DFT results

formula; system; functional; remark; harmonic vibrational frequency of the guest's 7th highest mode with the glass atoms frozen [cm-1]; harmonic vibrational frequency of the guest's 8th highest mode with the glass atoms frozen [cm-1]; harmonic vibrational frequency of the guest's 9th highest mode with the glass atoms frozen [cm-1]; harmonic vibrational frequency of the guest's 10th highest mode with the glass atoms frozen [cm-1]; harmonic vibrational frequency of the guest's 11th highest mode with the glass atoms frozen [cm-1]; harmonic vibrational frequency of the guest's 12th highest mode with the glass atoms frozen [cm-1]
amorphous SiO2; one NH3 molecule, at one cell's lowest site, centred 2.48 Å from the nearest atom of the undisturbed glass, closest contact N to Si 2.03 Å, at rest; r2SCAN+rVV10; a learned potential made the glass; 790; 740; 370; 250; 230; 190